| Formula | Symmetry | Case | Theory | Remark | Result |
|---|---|---|---|---|---|
| monoclinic ZrO₂ | No. 14 | complex of an O vacancy and Nb replacing Zr, charge -2, spin 1/2, on the O site with 4 Zr at a mean 2.21 Å, about C1 symmetry, nucleus: O with 2 Zr at 1.99 to 2.08 Å and 1 Nb at 2.32 Å, 2.32 Å from the atom with the most spin | DD-PBE0 on HSE06 geometries | - | ¹⁷O Fermi contact term -9.68 MHz; electron–nuclear dipolar coupling constant T for ¹⁷O (A∥ = A_iso + 2T) -1.18 MHz; ¹⁷O NQCC -0.69 MHz; net spin within the atom's Voronoi cell 0.015 electrons |
| tetragonal TiTaN₂ | No. 141 | vacancy-assisted Sn migration, ordered alloy, substitutional on the N site, paired with a N vacancy | r2SCAN | not checked against measurements | solute–vacancy binding enthalpy at 0 K (positive when the pair is bound) 0.48 eV |
| freestanding (1̄11)-oriented monoclinic Hf₀.₅Zr₀.₅O₂ (P21/c) thin film with a thickness of 6 cation layers | - | plane-by-plane Hf–Zr alternation, no passivation, In_Hf ×2 and V_O ×1 per 44 Å², dopants in the outermost cation plane | one-shot HSE06 on r²SCAN+rVV10 orbitals and geometries | not checked against measurements | ΔE_sol per In, C-type In₂O₃ → m-HfO₂ 0.125 eV per In |
| initially bare amorphous HfO₂ surface with O replaced by 2 Br (0.8 per nm²) | - | recoil ejection of Hf from the surface, kick along the outward normal to the Hf atom, which has 5 Hf-O and 1 Hf-Br bonds to the surface and lies 1.65 Å below the highest atom, 1.19 nm² cell at 0 K, one trajectory after a recoil of 19.2 eV, the departing fragment being the kicked atoms with any ligands that hung on them, less any that have broken away | r²SCAN molecular dynamics | a learned potential made the glass | sphere-projected magnetic moment of the leaving fragment at 109.49 fs 0.00 μB; sphere-projected magnetic moment of the leaving fragment at 145.04 fs 0.00 μB; sphere-projected magnetic moment of the leaving fragment at 184.38 fs 0.00 μB; sphere-projected magnetic moment of the leaving fragment at 212.8 fs 0.00 μB; sphere-projected magnetic moment of the leaving fragment at 244.82 fs 0.01 μB; sphere-projected magnetic moment of the leaving fragment at 286.74 fs 0.04 μB |
| clean Pd(111) | - | C atom (bonded to O and 2 C, and to Pd of the surface; C-O 1.35 Å, C-C 1.43 to 1.52 Å, C-surface Pd 2.16 Å) of intact adsorbed hexafluoroacetylacetone (enol), surface coverage 0.95 nm⁻² | r²SCAN on r²SCAN+rVV10 geometries | - | Bader atomic charge q(C) in the electronic ground state 0.59 e; Bader charge on core-ionised C, counting the hole's positive charge -0.47 e; ΔN_Bader of the adsorbate (core-hole state minus ground state, overestimates charge transfer) 0.90 |
| nitrogen vacancy with an added fluorine atom near the interface of Al₂O₃ deposited on Al₀.₂₅Ga₀.₇₅N(0001) | - | 4.0 Å into the Al₀.₂₅Ga₀.₇₅N from its (0001) gallium-face interface with Al₂O₃ (interface 1) | TASK | one site in one model; a metastable level in HSE06; the same calculation in HSE06 missed its lab check | E_t − E_v (+2/+1), Al₀.₂₅Ga₀.₇₅N 2.62 eV; E_t − E_v (+1/0), Al₀.₂₅Ga₀.₇₅N 1.87 eV |
| ZnO | - | complex of Mg replacing Zn and Cu replacing Zn, charge 0, spin 1/2, about C1 symmetry, nucleus: O with 1 Cu at 1.89 Å and 3 Zn at 1.99 Å, 1.89 Å from the atom with the most spin | HSE06 | - | ¹⁷O HFC principal value A_ii (lowest in magnitude) -22.4 MHz; ¹⁷O HFC principal value A_ii (second largest in magnitude) -22.5 MHz; ¹⁷O HFC principal value A_ii (greatest in magnitude) -73.3 MHz; core-polarization contribution to the ¹⁷O isotropic hyperfine coupling constant 13.4 MHz |
| In_i near the a-HfO₂/a-InGaZn₄O₇ interface | - | 6.0 Å into the amorphous HfO2 from interface 1, bonded to 6 O at charge +3, bonded to 1 Hf + 3 O at charge +1 | HISS | one site in one model; one charge is only metastable; the same calculation in HSE06 missed its lab check | defect level (+3/+1) above E_V of a-InGaZn₄O₇ 4.33 eV |